Calculated properties

r2SCAN meta-GGA predicts that Ta$_{2}$TeSe$_{3}$ in P6$_{3}$/mmc has a magnetization M of 0.00 μ_B/atom.
r2SCAN meta-GGA predicts that CrPO4 in Pnma has a density of 3.87 g/cm^3, a formation energy with respect to competing phases of 14 meV/atom and an atomisation energy per atom of 5.45 eV/atom.